Within HISS, a Si dangling bond (backed by two Si and one Ge, a model of the Pb1 centre) near the interface of SiO2 on Si0.75Ge0.25(001) with the in-plane lattice parameter of the Si0.75Ge0.25 fixed to that of Si (1.0 Å into the Si0.75Ge0.25 from interface 1, total charge 0, reaction: Si• + H2O → Si-OH + H) (remark: one path at one site in one model; the released atom ends up bonded, not free; not checked against measurements) is found to have an E_IS − E(DB⁰) − E(H2O, gas) of -0.15 eV, an energy of the transition state with respect to the neutral dangling bond plus free H2O of 1.95 eV and an energy of the reaction-path end point relative to the neutral dangling bond and H2O at infinite separation of -0.16 eV.